Simulation summary

[r²SCAN ΔSCF] amorphous In-Ga oxide (In:Ga = 1:2), In atom (neighbours O at 2.10, 2.14, 2.15 and 2.29 Å; H at 1.85 Å; nearest metal Ga at 3.08 Å; 1.85 Å from the defect) at an O vacancy holding one H (charge +1; as H on metal; the missing O was bonded to 2 In and 2 Ga; nearest metals Ga at 1.8 Å, Ga at 2.2 Å, In at 2.3 Å, In at 2.7 Å and Ga at 3.5 Å) (remark: not checked against measurements; a learned potential made the glass; includes a lasting rearrangement of the glass; without the cell's charged background, about 0.2 eV higher per unit of positive charge): core-level In 3d binding-energy shift (relative to its element's mean in the defect-free film) = 0.18 eV
[r²SCAN molecular dynamics] bare (111) face of Pt, one impact of a neutral 6.8 eV Xe atom, approach at 30° from perpendicular, extrapolated incoming path passing two first-layer Pt atoms at 1.00 and 1.90 Å, target temperature 0 K (remark: not checked against measurements; one trajectory, not a mean): number of the slab's bonds left broken = 0.00
[r²SCAN ΔSCF] zinc-blende SiGe, Ge self-interstitial, an ordered alloy, charge +2, atom: Si with 5 Ge at 2.40 to 2.53 Å, 2.5 Å from the defect (remark: such values missed their lab check; one k-point can split like atoms by about 0.3 eV; the frozen core may make Si's shifts 10 to 20% too large): initial-state part of the Si 2p shift (relative to the perfect crystal) = 0.91 eV
[transition-state theory on rev-vdW-DF2//r²SCAN+rVV10] bare W(110), reaction Ru(tmm)(CO)3 → C7H5O3Ru* + H* (by C-H scission; Ru(tmm)(CO)3 = tricarbonyl(trimethylenemethane)ruthenium) at a full inhibitor layer of pyridine (bound by pyridine → C5H4N* + ½ H2; 4.7 per nm²), less one molecule per cell,, 1.48 nm² cell, gas at 10 Pa (remark: not checked against measurements; assumes that the H is carried off; from a constrained structure, not a true saddle; the inhibitors move aside, over an unknown barrier; the top may be a constrained point on the way into the layer; with estimated vibrations): log10 of the net rate per site in s⁻¹, ignoring competing reactions (150 °C) = -6.1, log10 of the net rate per site in s⁻¹, ignoring competing reactions (250 °C) = -5.5, log10 of the net rate per site in s⁻¹, ignoring competing reactions (350 °C) = -5.1
[RPA@PBEsol//r²SCAN+rVV10] TiCl4 on the clean bixbyite In2O3(111) surface, molecular adsorption, coverage 0.56 nm⁻² (remark: not checked against measurements; partly dissociated, with a bond stretched by over 18%; at best metastable, as a reacted form is lower in r2SCAN+rVV10; a bond of the surface opens): adsorption energy (negative if bound) = -2.24 eV
[RPBE] Ag2 Al1 Sc1 in Fm-3m, no. 225 (remark: not checked against measurements): electron-phonon coupling constant λ = 0.347, transport electron-phonon coupling constant λ_tr = 0.374, logarithmic average phonon energy ω_log = 10.9 meV
[HSE06 (relaxed in HSE06) + transition-state theory with r²SCAN prefactors] interstitial H in amorphous In-Ga-Zn-O with an In:Ga:Zn atomic ratio of 1:3:6, mean over samples (remark: a learned potential made the glass; the activation energy is too high, to judge by measurements): log10 of the defect's diffusivity in cm²/s (at 100 °C, Fermi level at the conduction band minimum, with trapping at charge -1) = -17.2, log10 of the defect's diffusivity in cm²/s (at 200 °C, Fermi level at the conduction band minimum, with trapping at charge -1) = -13.9, log10 of the defect's diffusivity in cm²/s (at 300 °C, Fermi level at the conduction band minimum, with trapping at charge -1) = -11.7, log10 of the defect's diffusivity in cm²/s (at 400 °C, Fermi level at the conduction band minimum, with trapping at charge -1) = -10.1
[rev-vdW-DF2//r²SCAN+rVV10] methylated amorphous SiO2 with 2.8 × 10¹⁴ Si-CH3/cm² and 1.4 × 10¹⁴ OH/cm² (SiOCH model), bis(ethylcyclopentadienyl)ruthenium adsorbed on a full inhibitor layer of methanesulfonic acid (bound by MeSO3H + OH* → CH3SO3* + H2O; 0.7 per nm²), surface cell area 1.45 nm² (remark: not checked against measurements; one patch of a glass that a learned potential made; the slab may have a lower form): molecular adsorption energy (negative if bound) = -0.59 eV
[r²SCAN with HSE06 band edges] diamond cubic Si in Fd-3m, no. 227, As at a substitutional site (remark: a further charge may be stable; this method missed its lab check): highest stable charge = 1 e, lowest stable charge = 0.00 e
[r²SCAN+rVV10//rev-vdW-DF2] an adlayer of CHC on Si-terminated hexagonal MoSi2(10-11), 1.07 nm² cell (remark: not checked against measurements; lies above a mixture of thinner and denser layers in rev-vdW-DF2): mean formation energy per adsorbate (5.6 per nm², against CH4(g) and H2(g)) = 3.22 eV
[rev-vdW-DF2//r²SCAN+rVV10] (10-10) face of beta-Si3N4 carrying 4.5 NH2 and 4.5 NH groups per square nanometer, etch step (*N)3Si(NH2) + HF(g) + HF(g) → (*N)2SiF(NH2) + *NH + HF(g) (HF breaking the Si-N back bond, with a second HF as the proton's relay), cell area 1.32 nm² (remark: r2SCAN+rVV10 missed its lab check on barriers; a higher saddle may lie on the way; a lower path may exist; the saddle covers only a later part of the step; the saddle covers only part of the step): reverse barrier (from the adsorbed products) = 1.36 eV
[rev-vdW-DF2] reaction Ru(CH2C(CH)CH2)(cymene)* → Ru(cymene)* + CH2C(CH)CH2* on Ru(0001), cymene: p-cymene: Ru-C distance in the transition state (breaking bond) = 2.78 Å, magnitude of the transition state's imaginary frequency (rigid slab) = 79 cm-1, net Bader charge on the adsorbate in the transition state = -0.39 e, zero-point correction to the forward barrier = -0.03 eV
[transition-state theory on rev-vdW-DF2//r²SCAN+rVV10] bare Mo(110) slab, reaction HfCl4 → HfCl3* + Cl* at a full inhibitor layer of butanethiol (bound by BuSH → C4H9S* + ½ H2; 5.9 per nm²), in-plane cell area 1.54 nm², pressure of the gas 10 Pa (remark: not checked against measurements; from a constrained structure, not a true saddle; the inhibitors move aside, over an unknown barrier; the top may be a constrained point on the way into the layer; with estimated vibrations): log10 of the rate constant of the reaction from the adsorbed state in s⁻¹ (250 °C) = -21.0
[ωB97M-V//r²SCAN+rVV10] hydroxylated α-Al2O3(0001) with 15.3 bridging OH/nm², reaction O-SiMe3* + NH3 → O-H* + SiMe3(NH2) (inhibitor's displacement; following O-H* + SiMe3(NMe2) → O-SiMe3* + HNMe2; the grafted Si is bonded to one O of the surface), 1.37 nm² supercell (remark: not checked against measurements): adsorption energy before reaction (negative if bound) = -0.48 eV, reaction energy (from the separated reactants to the separated products) = 0.69 eV, reaction energy (from the separated reactants to the adsorbed products, before desorption) = -0.04 eV, desorption energy of the gaseous product = 0.73 eV
[PBE0-D3(BJ) on r²SCAN+rVV10 geometries] amorphous SiCN:H with a hydrogen content of 21 at.% (simulation cell Si46N32C26H28), reaction Si-C + H2O → Si-OH + H-C of one molecule with one Si-C bond, one bond chosen for product stability, 1.91 Å long, coordination 2 N + 2 C at the attacked Si and 1 H + 3 Si at the leaving C, angles to the bond at that C 84°, 114°, 122° (remark: the same calculation in r2SCAN+rVV10 missed its lab check on reaction energies; the glass is a bond-switching model; this glass's gap and easiest reactions may be those of defects): reaction energy (from the free gas and the empty glass, negative if favourable) = -1.75 eV
[transition-state theory on r²SCAN+rVV10] uncovered Ir(111) surface, reaction ZnEt* → Zn* + Et* (further dissociation; following ZnEt2 → ZnEt* + Et*; the grafted Zn is bonded to three Ir of the surface), 1.02 nm² supercell (remark: not checked against measurements): log10 of the rate constant of crossing the barrier in s⁻¹ (100 °C) = 7.3, log10 of the rate constant of crossing the barrier in s⁻¹ (200 °C) = 8.1, log10 of the rate constant of crossing the barrier in s⁻¹ (300 °C) = 8.7, log10 of the rate constant of crossing the barrier in s⁻¹ (400 °C) = 9.0